First-principles data

We ran r2SCAN with spin–orbit coupling on Ni₃Li₅N₃ [P6̄2m] (remark: not checked against measurements) and found that its ballistic conductance per unit area across the (0001) plane is 1.28 ×10¹⁵ S/m², its ballistic conductance per unit area across the (101̄0) plane is 0.109 ×10¹⁵ S/m², its ballistic conductance per unit area across the (112̄0) plane is 0.113 ×10¹⁵ S/m², its ballistic conductance per unit area across the (101̄1) plane is 1.09 ×10¹⁵ S/m² and its orientation-averaged ballistic conductance per unit area is 0.652 ×10¹⁵ S/m².
We ran scalar-relativistic MP2 on an isolated pair of neutral Be and I atoms (lowest electronic state found, classical scattering by the repulsive part of the potential, by centre-of-mass energy) (remark: not checked against measurements; the basis may hold a barely bound electron too tightly) and found that its transport cross section at 3000 eV is 0.256 Å².